At the GGA-PBEsol level, a two-dimensional structure of ordered Hf0.6Zr0.4Se2 shows an electron affinity of 5.13 eV.

At the HISS level, the (10-11) surface of ilmenite-type ZnTiO3 (R-3) (4.2 Å film) shows an electron affinity of 2.28 eV.

According to HSE, the (10-10) surface of Al2O3 (P63/mmc) (5.2 Å film) has an electron affinity of 2.80 eV. Experiment gives Al2O3 (amorphous) an electron affinity of 3 eV.

According to HSE12, the (100) surface of BaAgInP2 (C2/m) (12.9 Å film) has an electron affinity of 2.91 eV.

At the r²SCAN level, a sheet of PtSe2 shows an electron affinity of 4.37 eV.

According to LAK, a (001)-oriented surface of Mg1 O5 Ti1 Zr1 (C2/m, no. 12) (10.2 Å thick) has an electron affinity of 3.63 eV.

At the LAK level, a two-dimensional structure of CdI2-type vanadium(II) bromide (4-layer-thick film) (remark: not the ground state) shows an electron affinity of 2.85 eV.

According to r²SCAN, a (010)-oriented surface of Br2 Cs1 F1 Sn1 (P2_1/m, no. 11) (13.1 Å thick) (remark: doubtful: the cells may differ in a second way, such as a distortion that only some of them made, so their differences needn't come from the stated change) has an electron affinity of 2.21 eV.

At the GGA-PBEsol level, a two-dimensional structure of ordered BiSbS1.5Se1.5 (remark: doubtful) shows an electron affinity of 4.66 eV.

At the GGA-PBEsol level, the (100) surface of Gd2Te3 (Pnma) (17.9 Å film) shows an electron affinity of 4.69 eV.

At the MGGAC level, a (110)-oriented surface of cubic magnesium germanide (13.5 Å thick) shows an electron affinity of 3.17 eV.

According to TASK, a (110)-oriented surface of ordered AgCl0.5Br0.5 (I-42d, no. 122) (4.2 Å thick) has an electron affinity of 2.72 eV.